Compound & Space group & Case & Functional & Result \\
\hline
Fe$_{4}$Co$_{3}$ & R$\bar{3}$m & (10$\bar{1}$1) slab & DFT-r2SCAN & E$_{surf}$ 2.8 J m-2 \\
Mn$_{2}$CoAs$_{3}$ & R$\bar{3}$m & (01$\bar{1}$5) slab & DFT-r2SCAN & work function 4.6 eV \\
NiBi & Cmcm & - & DFT-r2SCAN & total magnetic moment per atom 0.0 μB/atom \\
bismuthinite (bismuth(III) sulfide) & - & (101) slab & DFT-r2SCAN & E$_{surf}$ 0.2 J m-2 \\